DFT results

1. Ba2CoNbO6 in I4/mmm: r²SCAN+U energy above the ground-state hull 27 meV atom⁻¹, ρ 6.51 g/cm³
2. orthorhombic ZrZnInGa in #47: DFT (r2SCAN) free-carrier plasma energy without interband screening 5.72 eV, lowest principal unscreened plasma frequency 5.50 eV, lowest-energy plasmon 14.16 eV, fraction of incident sunlight absorbed by an opaque specimen 44 %, T_vis of a 10 nm film 13 %, width of the hyperbolic region 0.00 eV
3. monoclinic Ba₂Ir₃Al₉ in #15: DFT (r2SCAN) mean Ba Bader volume 23.3 Å3, mean Ir Bader volume 37.7 Å3, mean Al Bader volume 11.3 Å3
4. rhombohedral YCoIr₂Ga₄ in #166: DFT (r2SCAN) NN Co–Ga separation 2.50 Å, NN Ir–Ga separation 2.52 Å, NN Y–Ga separation 2.97 Å
5. monoclinic ErAgW₂O₈ in #12: r²SCAN shifted to the HSE06 gap real part of the refractive index for E ∥ b at 589 nm 2.18, n(589 nm) at 16° from c 2.20, real part of the refractive index at 589 nm with the electric field 21° off the a axis 2.23
6. tetragonal Ba₂MgGa₃Sn₄ in #115: DFT (r2SCAN) absorptive part of the interband relative permittivity at 0.5 eV 38, absorptive part of the interband relative permittivity at 0.75 eV 22, absorptive part of the interband relative permittivity at 1 eV 20, absorptive part of the interband relative permittivity at 1.25 eV 18, absorptive part of the interband relative permittivity at 1.5 eV 21, absorptive part of the interband relative permittivity at 2 eV 27
7. Cs3Bi7Se12 in Cm: r²SCAN+rVV10 occupied Se 4p band center relative to the valence band maximum -2.19 eV
8. α-In(IO₃)₃: DFT (r2SCAN) ab-plane effective electron mass 1.4 m_e, effective electron mass in the c direction 1.4 m_e
9. monoclinic Sc₃Pd₂Ga₄ in #12: DFT (r2SCAN) NN Pd–Ga separation 2.53 Å, NN Sc–Ga separation 2.80 Å
10. Mg2NiNb2O8 in C2/c: r²SCAN+U modulus of rigidity 71.9 GPa, Young's modulus 187 GPa, lateral contraction ratio ν 0.30, ρ 4.92 g/cm³, modulus of hydrostatic compression 155 GPa, universal anisotropy factor AU 0.19
11. hexagonal DyRhIn in #189: DFT (r2SCAN) average QTAIM charge of Dy 1.54 e, average QTAIM charge of Rh -1.48 e, average QTAIM charge of In -0.06 e
12. Co4Ta2O9 in P-3c1: r²SCAN+U net magnetization 0.00 μB per atom